Crystal & Space group & System & Method & Remark & Formation energy from the elements [eV/atom] \\
\hline
CoPd intermetallic & Pmm2 & spins ferromagnetic & DFT (PBEsol) & - & 0.08 \\
Ta3NbC2 & P2/m & - & WC & doubtful: it includes the strain energy of another functional's geometry & -0.64 \\